formula & space group & method & volume [Å³/atom] \\
\hline
ordered Ga₂Se₁.₅Te₁.₅ & C2/m & DFT (LDA) & 23.2 \\